DFT results

Crystal	Case	Functional	Remark	¹⁷O C_Q [MHz]	EFG tensor asymmetry
amorphous Ga-Zn oxide (Ga:Zn = 2:1)	O atom (bonded to 2 Ga and 1 Zn at 1.80 to 2.01 Å), defect-free, quenched sample 3	r²SCAN	such values missed their lab check; a learned potential made the glass	4.59	0.64